According to GGA-PBEsol, BaSrMn2O6 [P63/mmc] (remark: not the ground state) has an a-axis lattice constant of 5.537 Å and a c-axis lattice parameter of 9.075 Å. At the PBE+D3(BJ) level, ordered MoS₁.₅Se₀.₅ [C2/m] shows an a-axis lattice constant of 25.08 Å, a b lattice parameter of 3.180 Å, a c-axis lattice parameter of 5.501 Å, a theoretical density of 5.687 g cm⁻³, an average nearest-neighbor distance ⟨d_NN⟩ of 2.418 Å and a lattice angle β of the conventional cell of 102.2 degrees.